{"compound": "HfMo2Si8W", "space_group": "#65", "system": "neutral vacancy on the Si sublattice (next to 4 Mo, 5 Si and 1 W), 24-atom supercell, elemental reference states", "method": "r2SCAN", "defect formation enthalpy ΔH_f [eV]": 2.9}
{"compound": "CsHgRbTe", "space_group": "#93", "method": "HSE06", "volume per atom [Å^3/atom]": 44}
{"compound": "AgW7", "space_group": "#65", "system": "(100) slab, slab thickness = 7.9 Å", "method": "HSE06", "calculated E_g [eV]": 0.0}
{"compound": "GeHgSe", "space_group": "#156", "method": "PBEsol", "c13 [GPa]": 26.37, "c33 [GPa]": 40.23, "c44 [GPa]": 15.84, "Poisson's ratio (Voigt–Reuss–Hill average)": 0.326, "v_L (polycrystal) [km s⁻¹]": 2.429, "transverse elastic wave velocity in the polycrystal [km s⁻¹]": 1.235}
{"compound": "O4SiZr", "space_group": "#141", "system": "S incorporated on the O sublattice, 1/32 substitution", "method": "MACE-MPA-0 (machine-learned potential)", "ΔE_sub [eV]": 4.6}
{"compound": "Mo3Ni", "space_group": "Pm-3n", "system": "neutral Ni vacancy, 32-atom cell, Mo-rich", "method": "r2SCAN+SOC", "defect formation enthalpy ΔH_f [eV]": 3.0}
{"compound": "HfPt4Se9Te", "space_group": "P3m1", "method": "LDA", "N(E) within ~0.4 eV of E_F [states/eV per atom]": 0.271}
{"compound": "Sc6Sn2O", "space_group": "Fm-3m", "system": "(111) surface, 15.3 Å film", "method": "LDA", "N(E) within ~0.2 eV of E_F [states/eV per atom]": 1.318}
{"compound": "YbTl3", "space_group": "Pm-3m", "system": "(111) surface, 8.2 Å film", "method": "HSE06", "vacuum work function [eV]": 3.5}
{"compound": "Cd2Mg2SeTe3", "space_group": "#5", "method": "HSE06", "calculated E_g [eV]": 2.3}
{"compound": "Nb4Ti4Zn", "space_group": "#139", "system": "neutral antisite Nb on the Ti sublattice, cell size N_atoms = 27", "method": "r2SCAN", "N(E) within ~0.4 eV of E_F [states/eV per atom]": 1.175}
{"compound": "Ag2F10MgZn3", "space_group": "#8", "method": "PET-MAD-S 1.6 (machine-learned potential)", "E_form [eV/atom]": -2.5}
{"compound": "GeI6Mn2", "system": "sheet", "method": "HSE06", "IP [eV]": 6.6}
{"compound": "F6Li2V", "space_group": "#136", "system": "Zn incorporated on the Li sublattice, 1/8 substitution", "method": "r2SCAN", "total spin magnetic moment of the cell [μ_B]": 5, "maximum atom-resolved spin moment [μ_B]": 1.149}
{"compound": "CuHg2GaSe4", "space_group": "I-4", "system": "Zn substituting for Ga, 1 in 5", "method": "HSE06", "remark": "doubtful: it includes the strain energy of another functional's geometry", "ΔE_sub [eV]": 0.8}
{"compound": "MoPd7", "space_group": "#139", "method": "HSE06", "N(E) within ~0.2 eV of E_F [states/eV per atom]": 0.639}
{"compound": "RaSr2F6", "space_group": "I4/mmm", "system": "(100) surface, 4.2 Å film", "method": "HSE06", "IP [eV]": 8.2}
{"compound": "double perovskite IrLa2NaO6", "method": "r2SCAN+D3(BJ)", "calculated widest gap in the density of states around E_F [eV]": 2.369, "calculated occupied-unoccupied gap [eV]": 0.193}
{"compound": "CrNi3Pt", "space_group": "#12", "system": "(100) slab, slab thickness = 19.0 Å", "method": "PBEsol", "N(E) within ~0.2 eV of E_F [states/eV per atom]": 1.514}
{"compound": "CoPtNi3Al3", "space_group": "P4mm", "system": "(110) surface, 10.0 Å film", "method": "r2SCAN+rVV10", "vacuum work function [eV]": 5.0}
{"compound": "Si2Te3", "system": "sheet", "method": "PBEsol", "N(E) within ~0.4 eV of E_F [states/eV per atom]": 0.340}
{"compound": "FeGaHfRu", "space_group": "#216", "system": "(110) slab, slab thickness = 8.6 Å", "method": "HISS", "remark": "doubtful: it includes the strain energy of another functional's geometry", "E_surf [J m-2]": 1.4}
{"compound": "Ca2MgO3", "space_group": "#164", "method": "rigid-ion Morse (force field)", "lowest optical phonon frequency at Γ (imaginary shown as negative) [cm⁻¹]": 158.8}
{"compound": "Fr2RbGaF6", "space_group": "Fm-3m", "system": "Ge substituting for Ga, 1 in 4", "method": "r2SCAN", "total spin magnetic moment of the cell [μ_B]": 1, "maximum atom-resolved spin moment [μ_B]": 0.307}
{"compound": "VIr2Al8", "space_group": "Immm", "system": "(001) surface, 11.1 Å film", "method": "HISS+SOC", "calculated E_g [eV]": 0.0}
{"compound": "SrLaCoH6", "space_group": "F-43m", "system": "(110) surface, 7.7 Å film", "method": "r2SCAN", "remark": "doubtful: it includes the strain energy of another functional's geometry", "E_surf [J m-2]": 0.8}
{"compound": "CaTiSb2", "space_group": "R3m", "system": "(11-20) surface, 4.0 Å film", "method": "HSE06", "calculated E_g [eV]": 1.2}
{"compound": "CdHg2Se2Te", "space_group": "#8", "method": "r2SCAN0", "calculated widest gap in the density of states around E_F [eV]": 1.265, "calculated occupied-unoccupied gap [eV]": 1.265}
{"compound": "BGaLaNi3", "space_group": "#162", "method": "HSE12s", "N(E) within ~0.4 eV of E_F [states/eV per atom]": 0.494}
{"compound": "Hf2Se6Zr", "space_group": "#162", "method": "rev-vdW-DF2", "K_0 [GPa]": 34}
{"compound": "Cs4BeAsP", "space_group": "R3m", "method": "HSE06", "G_VRH [GPa]": 6.31, "Young's modulus E in the Hill approximation [GPa]": 16.44, "ΔE_mix vs. R-3m Cs4BeP2 and R-3m Cs4BeAs2 [meV/atom]": 0.323, "Poisson's ratio (Voigt–Reuss–Hill average)": 0.303, "v_L (polycrystal) [km s⁻¹]": 2.481, "transverse elastic wave velocity in the polycrystal [km s⁻¹]": 1.319}
{"compound": "La5Pb3Se", "space_group": "#193", "system": "neutral antisite Se on the Pb sublattice, cell size N_atoms = 36", "method": "r2SCAN", "N(E) within ~0.4 eV of E_F [states/eV per atom]": 0.708}